Compound; Space group; System; Theory; Remark; Electron effective mass [electron masses]
Cs2PbSnCl6; P4/mmm; -; GGA-PBE; -; 0.20
MgSr₂TeO₆; Fm-3m, no. 225; in the MgBa₂TeO₆ lattice; GGA-PBE; -; 0.32
SrAl₂HfO₆; R32, no. 155; -; RPBE; -; 0.61
Rb₂PtS₂; Immm, no. 71; uniaxial ε_[100] = -3.6%, ε⊥ = 0; GGA-PBE; -; 0.70
LaCuPCl; R3m, no. 160; -; revPBE; -; 1.07
Ge₃Si₃N₈; Pm, no. 6; -; GGA-PBEsol; -; 0.38
α-MgSO₄; -; -; LDA+U; -; 0.49
GeC₃O₈; C2, no. 5; -; optB88-vdW; -; 0.89
cubic Ba₂BiTaO₆; -; +0.75% uniaxial deformation along [001]; GGA-PBEsol; -; 0.66
LiAgS2; Pnnm; -; LDA; doubtful: the gap is so narrow that the bands may be inverted; 0.45
SrScGeH; P3m1, no. 156; in the SrAlGeH lattice; GGA-PBEsol; -; 0.90
B₆P₅N; Cm, no. 8; +3% [100]/[010] shear strain; r²SCAN+rVV10; -; 0.36
MoSSe; P63mc; +1.6% uniaxial strain along [1-100], other dimensions held; GFN1-xTB (tight binding); doubtful: it relaxed to a cell whose proportions differ from the given one's by over 8%; 0.86
BeIn₂P₂S; P-6m2, no. 187; -; r²SCAN; -; 0.38
Zr₂GeSiO₈; P-4m2, no. 115; (100) in-plane biaxial strain of +3%; LDA; -; 0.78
PbBi₂ZrO₆; Pmm2, no. 25; -; r²SCAN; -; 0.57
TaNbO₅; Pm, no. 6; -1.5% uniaxial deformation along [100]; GGA-PBE; doubtful; 0.53
HfSi₅N₈; Pm, no. 6; -; GGA-PBEsol; -; 0.91
ScBiFe₂O₆; R3, no. 146; -; GGA-PBEsol; doubtful; 4.24
Rb₂VNbO₆; Fm-3m, no. 225; -; rSCAN; doubtful; 0.42
GeSi₂N₄; Pm, no. 6; +0.5% uniaxial deformation along [100]; GGA-PBE; -; 0.40
YLuSi₂O₇; C2, no. 5; -; GGA-PBEsol; -; 0.49
AuCu₃O₂; R-3m, no. 166; under an applied pressure of 2.5 GPa; BLYP; -; 0.90
natrite (Na₂CO₃); -; (001) in-plane biaxial strain of -1.5%; GGA-PBE; -; 0.62
Sn₂GeSiO₈; Pm, no. 6; (001) in-plane biaxial strain of +1%; GGA-PBE; -; 0.21
AgAlPCl; R3m, no. 160; -; r²SCAN+D3(BJ); -; 0.23
Cu₂InScO₄; P-31m, no. 162; -1.5% uniaxial deformation along [0001]; GGA-PBE; -; 0.64
MgCdZnS₃; P3m1, no. 156; (0001) in-plane biaxial strain of +2.4%; r²SCAN+D3(BJ); -; 0.20
YSc₄In₃N₈; Pm, no. 6; (001) in-plane biaxial strain of +2%, no out-of-plane cell relaxation; revPBE; -; 0.35
SnSi₃Ge₄; P-4m2, no. 115; -; GGA-PBE; doubtful: the gap is so narrow that the bands may be inverted; 0.14
CdZnSSe; P3m1, no. 156; -; GGA-PBEsol; -; 0.10
monoclinic In₂Ge₂O₇; -; -; GGA-PBE; -; 0.24